{"compound": "InPbCsCl₆", "space_group": "No. 149", "method": "AM05", "average electron effective mass [m_0]": 1.31}
{"compound": "LiLaNCl", "space_group": "R3m", "method": "r²SCAN", "average electron effective mass [m_0]": 0.50}
{"compound": "Y₂SeS₂", "space_group": "No. 12", "method": "TASK", "average electron effective mass [m_0]": 0.48}
{"compound": "Te₂SeSO₈", "space_group": "No. 8", "method": "r²SCAN", "average electron effective mass [m_0]": 0.58}
{"compound": "Y₂CdO₄", "space_group": "No. 63", "method": "HLE17", "average electron effective mass [m_0]": 0.50}
{"compound": "AlZn₂AgS₂O₂", "space_group": "No. 42", "method": "r2SCAN+D4", "average electron effective mass [m_0]": 0.24}
{"compound": "SnZrSr₂O₆", "space_group": "No. 6", "method": "LDA", "average electron effective mass [m_0]": 0.50}
{"compound": "AlGa₅In₂P₈", "space_group": "No. 156", "method": "r²SCAN", "average electron effective mass [m_0]": 0.19}